DFT results

In₅GaSb₆ (P3m1) by DFT-PBEsol -> stiffness matrix element C44 16.86 GPa, Poisson's ratio (Voigt–Reuss–Hill average) 0.295, Vickers hardness (empirical model) 3.100 GPa, longitudinal sound velocity vl (polycrystalline) 3.531 km/s, vt (polycrystal) 1.905 km/s, θD from elastic constants 196.2 K
ordered K₀.₅Li₀.₅BO₂ (I4̄) by r2SCAN+D3(BJ)-ATM -> volume 9.0 A^3/atom
CdPbPAs (R3m) by PET-OMAD-S (machine-learned potential) -> E_form 0.13 eV/atom
ordered In₀.₅Ga₀.₅As₀.₂₅Sb₀.₂₅P₀.₅ (Pm), at 1 GPa by DFT-PBEsol -> frequency of the lowest Γ-point optical mode (negative values denote imaginary frequencies) 40.38 cm⁻¹
KAg2SbSe4 (I-42m), -1% biaxial strain in the (100) plane by hybrid DFT (HSE06) -> volume 29.5 A^3/atom
BiSb₃STe₅ (Pm), +1.2% uniaxial strain along [001] by r2SCAN+D3(BJ) (remark: without LO-TO splitting) -> highest phonon wavenumber at q = 0 (without LO–TO splitting) 185 cm⁻¹
Na2PtS2 (Cmc21) by DFT (r2SCAN) -> E_form -1.05 eV/atom
Hg3ZnSTe3 (R3m), -1.2% biaxial strain in the (11-20) plane by WC (remark: doubtful: the gap is so narrow that the bands may be crossed or inverted) -> calculated band-gap energy 0.09 eV
CuHg₂InS₄ (Cm) by MACE-MPA-0 (machine-learned potential) (remark: without LO-TO splitting) -> highest phonon wavenumber at q = 0 (without LO–TO splitting) 295 cm⁻¹
Bi2In2S5O (P1) by MACE-MPA-0 (machine-learned potential) -> modulus of rigidity (Hill average) 14.77 GPa, Young's modulus (Voigt–Reuss–Hill average) 40.21 GPa, max. Γ phonon freq. (computed cell) 445.7 cm⁻¹, enthalpy of mixing ΔH_mix from the R3̄ end members BiInO₃ and BiInS₃ 30.36 meV per atom, Poisson's ratio (Voigt–Reuss–Hill average) 0.361, longitudinal sound velocity vl (polycrystalline) 3.441 km/s
Sr₂InRh₃O₈ (R3m) by hybrid DFT (HSE06) -> volume 14.0 A^3/atom
ordered Cs₀.₂₅Rb₁.₇₅Te (Pm) by SCAN+rVV10 (remark: doubtful) -> hole effective mass (harmonic mean over directions) 1.650 m0
NaNCO (Cmcm) by evGW0@PBEsol -> calculated smallest valence-to-conduction band gap at the same k-point 8.553 eV
ZrSnSe₂Te₂ (P3m1) by SCAN+rVV10 -> E_form -0.70 eV/atom
Na₃H₂F (Immm), at 1.5 GPa by MACE-MPA-0 (machine-learned potential) -> volume 13.0 A^3/atom
CsRb4AgO2Te (P4/mmm) by DFT-PBEsol -> effective mass of electrons 0.53 m0